Compound & Space group & Case & Method & Remark & Result \\
\hline
HfFe4Pt & F-43m & neutral Hf vacancy, 24-atom cell & HSE06 & doubtful & cell spin magnetic moment 44.48 μB \\
Cd2HgTe3 & P-4m2 & neutral Cd vacancy (site 2 of 3), 24-atom cell & r²SCAN & doubtful & cell spin magnetic moment 0.296 μB; maximum spin magnetic moment on a single atom 0.044 μB \\